Calculations on Y in place of Hf at the 180° domain wall on (010) in polar orthorhombic (Pca21) Hf0.5Zr0.5O2 (with the tetragonal pattern kept and the polar layers in register, cations ordered in planes that alternate along c, at -2% biaxial strain across the polar axis, charge -1, defect at (0, 0, 0) of the non-polar parent's cell, one defect per 53 Å² of wall) with HSE06 on r²SCAN+rVV10 geometries (remark: not checked against measurements; uncorrected for its images' field, which can attract the wall) yield an energy difference between the two domains (absolute value) of 0.015 eV.